DFT results

formula & symmetry & case & functional & remark & result \\
\hline
4H-SiC & P63mc & Ag on Si's site, 4H polytype, charge -2, spin 1/2, on the hexagonal site of Si, about C1 symmetry, nucleus: Si with 4 C at 1.81 to 1.90 Å, 1.81 Å from the atom with the most spin, mean of 2 alike & hybrid DFT (HSE06) & - & net spin within the atom's Voronoi cell 0.003 electrons; s-projected spin magnetization within the atom's PAW sphere -0.002 electrons; local p-channel spin population (PAW-sphere projection) -0.004 electrons; d-orbital spin population in the atom's PAW sphere 0.005 electrons \\
o-HfO$_{2}$ & Pca2$_{1}$, No. 29 & defect pair of an Al substitutional on Hf and a Ti substitutional on Hf (Al$_{Hf}$–Ti$_{Hf}$), charge 0, spin 1/2, about C1 symmetry, nucleus: Hf with 7 O at 2.02 to 2.26 Å, 2.23 Å from the atom with the most spin & DD-PBE0 on HSE06 geometries & a lower, rearranged state exists; the electron may be partly the host's own & net spin within the atom's Voronoi cell -0.007 electrons \\
ordered Hf$_{0.5}$Zr$_{0.5}$O$_{2}$ & Pc, No. 7 & defect pair of a La substitutional on Zr and a Si substitutional on Hf (La$_{Zr}$–Si$_{Hf}$), polar orthorhombic phase, Hf and Zr in alternate (001) planes, charge 0, spin 1/2, about C1 symmetry, nucleus: Zr with 7 O at 2.03 to 2.41 Å, 2.05 Å from the atom with the most spin & DD-PBE0 on HSE06 geometries & a lower, rearranged state exists & net spin within the atom's Voronoi cell -0.008 electrons \\
Si & - & defect pair of substitutional Sn and a Ni interstitial defect (Sn$_{Si}$–Ni$_{i}$), charge +1, spin 1/2, about Cs symmetry, nucleus: Si with 4 Si at 2.34 to 2.37 Å, 4.46 Å from the atom with the most spin, mean of 2 alike & DD-PBE0 on HSE06 geometries & sensitive to the k-mesh & net spin within the atom's Voronoi cell 0.016 electrons \\